Calculated properties

[DFT-HSE06] CuTaMoO6 in P21: calculated minimum direct energy gap = 1.47 eV
[DFT-PBEsol] VWTc2 in Fm-3m: calculated band gap = 0.00 eV
[DFT-r2SCAN] Ba3CaCe4P8 in R-3m: net magnetization = 0.00 μ_B/atom
[DFT-PBEsol] CaPd2In in Fm-3m: shear modulus G = 26 GPa, Young's modulus = 72 GPa
[Meep, on r2SCAN+rVV10] Ge3TeSe2 in C2/m: extinction ratio of the wire grid at 365 nm = 46.0 dB, wire-grid polarizer transmittance at 365 nm = 61 %
[Boltzmann transport with scattering in proportion to the density of states (r2SCAN's bands fitted to HSE06's, with spin-orbit coupling)] hexagonal GST-124 in R-3m, temperature: 600, bands: hse06: thermopower of the undoped material at 600 K with DOS-proportional scattering = 74 μV/K
[perturbation theory (r2SCAN)] gamma′-V2O5 in Pnma, temperature: 900, bands: hse06, carriers: electrons, doping: 19: high-frequency dielectric constant used as input to AMSET = 5.3
[r2SCAN+rVV10] HgZnGeTe4 in I-4: formation energy from the elements = -0.20 eV per atom
[DFT-r2SCAN] LiCuBe6Al in R3m: volume = 9.6 Å³/atom
[r2SCAN, of the electrons alone, at long wavelengths] PbBrCl in Pnma: refractive index anisotropy (Δn) = 0.086, RI = 2.285
[DFT-r2SCAN] TlBaMg3V3O12 in C2/c: volume = 13.1 Å³/atom
[r2SCAN+U+rVV10] LiMoF4 in P21/c: formation energy from the elements = -2.91 eV per atom